| crystal | symmetry | system | method | calculated Eg [eV] |
|---|---|---|---|---|
| BO2N | Pmm2 | sheet, 3 layers | PBE+D4 | 0.00 |
| CuAgZn4In2Se8 | Amm2 | - | PBEsol0 | 2.08 |